When the gas-phase dissociative electron attachment e⁻ + Pd(allyl)(OH) → Pd(OH)⁻ + allyl is calculated with CCSD(T)//ωB97X-D3(BJ) (remark: not checked against measurements), the thermochemical threshold energy at 0 K is 1.55 eV. When HCOOH(a) → HCOO(a) + H(a) on the Mo(110) surface with a preadsorbed chlorine density of 5.3 atoms/nm² (surface cell area 1.12 nm²) is calculated with RPBE//rev-vdW-DF2 (remark: the barrier may be too high, as the path starts above the reactants' lowest state; the layer rearranges into a higher form than its reference, and a lower one may exist), the energy of the transition state less that on the clean surface, both relative to the gas is 0.46 eV. When a C atom (in C6H10; bonded to 2 C, and to Si of the surface) of reacted 3-hexyne (turned into C6H10Cl (with Cl from the slab, on Si)) on dimerized Si(100) (2×1) with a monolayer of Cl, one on each dimer atom (coverage 0.85 × 10¹⁴ cm⁻²) is calculated with HSE06 ΔSCF on r²SCAN+rVV10 geometries (remark: other products may be lower), the core-level C 1s binding energy (from the vacuum level of the adsorbate-free surface, calibrated to one measured line) is 289.39 eV. We ran r²SCAN on HSE06 geometries on the F(O) defect in m-hafnium(IV) oxide (charge 0, spin 1/2, on the O site with 3 Hf at a mean 2.08 Å, about C1 symmetry, nucleus: O with 4 Hf at 2.12 to 2.28 Å, 2.13 Å from the atom with the most spin) (remark: in a test radical the isotropic part was over 25% off the all-electron value) and found that its isotropic ¹⁷O hyperfine coupling a is -9.39 MHz and its axial ¹⁷O hyperfine coupling b (A∥ = a + 2b) is -6.92 MHz. We ran rev-vdW-DF2 on the reaction CNH* → NH* + C* on Ru(10-15) and found that its C-N distance in the transition state (breaking bond) is 2.07 Å, its magnitude of the transition state's imaginary frequency (rigid slab) is 421 cm-1, its net Bader charge on the adsorbate in the transition state is -1.06 e and its zero-point correction to the forward barrier is -0.07 eV. When an O atom (bonded to 1 In, 1 Ga and 2 Zn; 3.84 Å from the defect) at an O vacancy holding two H (charge 0; as two H on metals; the missing O was bonded to 3 Ga; nearest metals Ga at 1.6 Å, Ga at 2.1 Å, Ga at 2.8 Å, Ga at 2.9 Å and Zn at 3.3 Å) in a-InGaZnO4 model prepared by cooling at 3 K/ps is calculated with DFT (r2SCAN) (remark: not checked against measurements; a learned potential made the glass; includes a lasting rearrangement of the glass; with the core hole its sign may differ), the initial-state O 1s binding-energy shift (relative to its element's mean in the defect-free film) is 0.36 eV and the initial-state O 1s binding-energy shift (relative to the same atom without the defect) is 0.10 eV. We ran RPBE on Sc on Mo's site in α-MoSi2 (I4/mmm) (remark: not checked against measurements) and found that its lowest principal value of the elastic dipole (positive if it expands the crystal) is 6.8 eV, its middle principal value of the elastic dipole (positive if it expands the crystal) is 6.8 eV and its highest principal value of the elastic dipole (positive if it expands the crystal) is 13.8 eV. When a Hf atom (bonded to 6 O at 1.96 to 2.20 Å and 1 N at 2.57 Å; 2.1 Å from the defect's centre; 2.5 Å into the amorphous HfO2 from the electrode's outer plane) at an O vacancy (2.1 Å into the amorphous HfO2 from the electrode's outer plane) in a stack of amorphous HfO2 between TiN(001) electrodes with 5.2 more O per nm² is calculated with LAK ΔSCF on r²SCAN geometries (remark: atoms' shifts narrowly missed their lab check; one small model of the interface; the stack has a lower, rebuilt form; includes a wider rearrangement of the stack; atoms move off their sites; the shift's zero is unsure by a few tenths of an eV; the frozen core made Hf's shifts 21% too large in test molecules), the core-level Hf 4f binding-energy shift (relative to the mean line 3 to 5.5 Å from the metal in the amorphous HfO2 without the defect) is -0.08 eV. When Ru-for-Ta substitution in amorphous Ir45Ta55 (site average) is calculated with PBEsol on r²SCAN geometries (remark: the same calculation in r2SCAN missed its lab check; a learned potential made the glass; only 2 sites gave a value; sites were chosen for an easy hop of the host's atom), the activation energy of the vacancy hop relative to Ta's own (barrier difference less binding) is 1.15 eV. When cyclo[C(CCHO)CCHCHCH]* + * → cyclo[C(CCH)CCHCHCH]* + O* over Rh(211) is calculated with harmonic transition-state theory on r²SCAN+rVV10//rev-vdW-DF2 (remark: the same calculation in rev-vdW-DF2 missed its lab check on barriers; the slab's lower magnetic state isn't used), the log10 of the forward rate constant in s⁻¹ (200 °C) is -1.8, the log10 of the forward rate constant in s⁻¹ (300 °C) is 0.9, the log10 of the forward rate constant in s⁻¹ (400 °C) is 2.7 and the log10 of the backward rate constant in s⁻¹ (300 °C, per site at unit coverages) is -1.4. We ran scalar-relativistic Hartree-Fock on the Sr + Au system (two neutral atoms in free space) (lowest electronic state found, classical scattering, repulsive part of the potential, vs. center-of-mass energy) (remark: not checked against measurements) and found that its momentum-transfer cross section (at 100 eV) is 5.26 Å², its momentum-transfer cross section (at 300 eV) is 3.40 Å², its momentum-transfer cross section (at 1000 eV) is 1.97 Å² and its momentum-transfer cross section (at 3000 eV) is 1.08 Å². We ran RPBE//rev-vdW-DF2 on the reaction AlCl3F* → AlCl3* + F* on Al-terminated Al3Ta(110) and found that its activation barrier from the adsorbed reactant is 0.26 eV. We ran DFT (r2SCAN) on an O atom (bonded to 2 Ga and 2 Zn; to 2 Ga and 1 Zn without the defect; 3.24 Å from the defect) at an O vacancy (charge 0; the missing O was bonded to 1 In and 2 Ga; nearest metals Ga at 1.5 Å, Ga at 1.6 Å, In at 2.3 Å, Zn at 3.1 Å and Ga at 3.4 Å) in a-In–Ga–Zn–O with cation ratio In:Ga:Zn = 1:1:2 (remark: not checked against measurements; a learned potential made the glass; with the core hole its sign may differ) and found that its initial-state O 1s binding-energy shift (relative to its element's mean in the defect-free film) is 0.20 eV and its initial-state O 1s binding-energy shift (relative to the same atom without the defect) is 0.23 eV. When monoclinic (P21/c) Hf0.5Zr0.5O2 with La on 3.12% of the cation sites, Sc on 3.12% of the cation sites and compensating vacancies on 1.56% of the O sites (stress-free, one quasi-random Hf15Zr15LaScO63 cell) is calculated with r²SCAN+rVV10, the effective coordination number of Sc is 6.6, the mean bond length of Sc is 2.157 Å, the effective coordination number of O is 3.4 and the mean bond length of O is 2.136 Å. We ran scalar-relativistic r²SCAN on the F + Cu system (two neutral atoms in free space) (Φ = V/VC, with VC the bare-nucleus Coulomb repulsion, lowest electronic state found) (remark: not checked against measurements) and found that its screening function (0.15 Å apart) is 0.355, its screening function (0.2 Å apart) is 0.268, its screening function (0.25 Å apart) is 0.210, its screening function (0.3 Å apart) is 0.170, its screening function (0.35 Å apart) is 0.135 and its screening function (0.4 Å apart) is 0.105. When a shorted capacitor of tetragonal (P4mm) PbTiO3 (001) between Pt(001) electrodes (17 cation planes thick, ending in TiO2, fcc Pt strained to fit the film, abrupt single-domain model, with Hf in place of all the outermost cations at its top interface) is calculated with LDA on r²SCAN+rVV10 geometries (remark: not checked against measurements; a band edge may be pinned at the Fermi level; such voltages were far off in lab checks, mostly with the wrong sign), the built-in voltage (top electron barrier minus bottom, at zero displacement field) is 0.30 V. We ran DFT (r2SCAN) on aluminium nitride (AlN) (P6_3mc) (B4 structure, compression ∥ [10-10], uniaxial stress state) and found that its stiffness of the softest long-wavelength acoustic wave (at 12% compressive strain) is 32.9 GPa. We ran r²SCAN+rVV10 on BuSH adsorbed on Ir(111), with a quarter layer of O in fcc hollows (2×2) (undissociated, 0.98 molecules/nm²) and found that its deformation energy of the surface is 0.16 eV, its deformation energy of the adsorbate is 0.08 eV, its interaction energy of the deformed adsorbate and surface is -2.28 eV and its nonlocal dispersion term of the adsorption energy is -0.62 eV. We ran r²SCAN-D4//ωB97X-D3(BJ) on the gas-phase dissociative electron attachment e⁻ + TiCl3(StBu) → TiCl2(StBu)⁻ + Cl (remark: not checked against measurements) and found that its thermochemical threshold energy at 0 K is 2.75 eV. We ran rev-vdW-DF2 on Si in place of one Ru atom 4.2 Å below the Ru/Si-terminated CsCl-type RuSi(110) surface (remark: this method missed its lab check on pure metals) and found that its substitution energy (Si taken from solid Si, Ru returned to solid Ru) is 3.38 eV. When the reaction [C5H7O2]* + Ru(tmm)(CO)3 → [C5H7O2]Ru(tmm)(CO)2* + CO (Ru(tmm)(CO)3 = tricarbonyl(trimethylenemethane)ruthenium) at a full inhibitor layer of acetylacetone (enol) (bound by Hacac + NH2* → C5H7O2* + NH3; 3.4 per nm²), less one molecule per cell, on amorphous Si3N4 with 4.3 NH2 and 4.3 NH per nm² (1.16 nm² cell, gas at 10 Pa) is calculated with transition-state theory on r²SCAN+rVV10 (remark: not checked against measurements; an unconfirmed saddle; its edge-sharing tetrahedra may be unusually reactive; one patch of a glass that a learned potential made; the slab has a lower form; with estimated vibrations), the Arrhenius activation energy of the reaction from the adsorbed state (250 °C) is 1.83 eV, the log10 of the prefactor of the reaction from the adsorbed state in s⁻¹ (250 °C) is 13.5, the log10 of the rate constant of the reaction from the adsorbed state in s⁻¹ (250 °C) is -4.1, the log10 of the reverse rate constant in s⁻¹ (250 °C) is 5.8 and the log10 of the reaction probability per collision (250 °C) is -16.4. We ran LAK on r²SCAN geometries on a Ga atom (neighbours O at 1.78, 1.85, 1.86 and 1.88 Å; nearest metal Ga at 3.05 Å; 2.3 Å from the defect) at an O vacancy holding two H (charge +1; as unbonded H and H on metal; the missing O was bonded to 3 Ga; nearest metals Ga at 1.7 Å, Ga at 2.1 Å, Ga at 2.5 Å, Ga at 3.0 Å and Ga at 3.4 Å) in a-Ga-Zn-O (cation ratio Ga:Zn = 5:1) (remark: a learned potential made the glass; this form is never the stable one in HSE06) and found that its net s spin on the atom (in its PAW sphere) is -0.006 electrons, its net p spin on the atom (in its PAW sphere) is -0.007 electrons and its net d spin on the atom (in its PAW sphere) is 0.006 electrons. When the Ar + Xe system (two neutral atoms in free space) (spin treatment: unrestricted, state: lowest found) is calculated with scalar-relativistic Hartree-Fock (remark: unlike r2SCAN's), the net number of unpaired spins (0.35 Å apart) is 2 and the net number of unpaired spins (1.3 Å apart) is 0.00. When gaseous Si(OtBu)2 (name: bis(tert-butoxo)silicon) is calculated with r²SCAN-D4//ωB97X-D3(BJ) (remark: not checked against measurements), the vertical ionization energy is 8.10 eV and the adiabatic ionization energy is 7.55 eV.